InGa3SbAs3 (Pm)
functional: HSE06
formation energy per atom: -0.36 eV atom⁻¹

calcium indate (CaIn$_2$O$_4$) (P2$_1$/m)
functional: MACE-MPA-0 (machine-learned potential)
Voigt–Reuss–Hill shear modulus: 38.67 GPa
polycrystalline Young's modulus (Hill): 101.3 GPa
Poisson's ratio (Hill): 0.309
longitudinal wave speed c$_L$ in a polycrystal: 5.117 km/s
S-wave velocity of the polycrystalline material: 2.688 km/s
elastic Debye temperature θ$_D$: 364.6 K

Ta$_2$Nb$_3$WC$_4$ (Pm)
functional: mBEEF
average DOS within approximately ±0.4 eV of the Fermi level: 0.429 states/eV per atom

Cu$_2$CdSiTe$_3$Se (Cm)
functional: BLYP+U
remark: doubtful: the gap is so narrow that the bands may be inverted
electron effective mass: 0.05 m_0